## B1 Cs3 O3 [P63/mmc, #194]
DFT-PBE results
magnetization M: 0.00 μB/atom

## Li1 N2 Nb1 [P63/mmc, #194]
DFT-r2SCAN results
formation energy per atom: -1.07 eV/atom

## Br1 N1 Nb1 [R-3m, #166]
DFT-r2SCAN results
formation energy per atom: -1.14 eV/atom

## F6 Pb1 V1 [Fm-3m, #225], element: K
derived from the filling of voids (a learned potential's choice of filling) results
K insertion capacity: 65 mAh/g

## Al2 Cs1 F7 [Cmcm, #63], compare: mixture
RPBE results
volume calculated with the RPBE functional: 16.00 Å3/atom
formation energy computed using the RPBE functional: -3.285 eV/atom

## H8 Zr7 [R-3m, #166]
DFT-r2SCAN results
volume per atom: 12.2 Å3/atom

## Cl1 F2 Na1 [P3121, #152], start: r²SCAN
G0W0@r²SCAN results
lowest direct r2SCAN+G0W0 bandgap: 7.21 eV
energy of the minimum direct gap above E_g in r²SCAN-based G₀W₀: 0.00 eV

## F3 I1 K1 [P42/mmc, #131]
DFT-PBE results
magnetization M: 0.00 μB/atom

## F18 Fe5 Li3 V1 [P321, #150]
r²SCAN+U results
magnetization M: 0.74 μB/atom

## B1 Li1 O4 Si1 [I-4, #82]
PET-MAD, quasi-harmonic to first order, on a structure that the potential relaxed and DFT didn't results
α_L (directional avg., 300 K, ML potential): 9.7 10⁻⁶/K
linear thermal expansivity α averaged over 300–1000 K with a machine-learned force field: 12.7 10⁻⁶/K
Grüneisen γ (300 K, ML potential): 1.04
thermal pressure coefficient αK_T at 300 K (MLIP): 2.62 MPa/K
axial thermal expansivity along a at T = 300 K using a machine-learned force field: 15.7 10⁻⁶/K
MLIP-predicted axial thermal expansion coefficient α_b at 300 K: 15.7 10⁻⁶/K

## RbBiO3 [P3]
DFT-r2SCAN results
volume per atom: 18.7 Å3/atom

## Cu3 Lu1 S3 [R-3, #148]
DFT-r2SCAN results
computed bandgap: 1.70 eV
observed: Cu3 Lu1 S3 (trigonal, P-3): band gap 1.5 eV (thermal gap from conductivity)

## Ni1 Os1 Ta2 [Fm-3m, #225]
DFT-r2SCAN results
magnetization M: 0.00 μB/atom

## Gd1 K1 Pd6 [P4/mmm, #123]
DFT-r2SCAN results
compression modulus: 98 GPa

## As3 Ca5 [I4/mcm, #140]
DFT-PBE results
volume per atom: 26.9 Å3/atom

## tavorite-type Fe(SO4)F [C2/c, #15]
r²SCAN+U results
volumetric mass density: 3.42 g/cm^3
formation energy with respect to competing phases: -6 meV per atom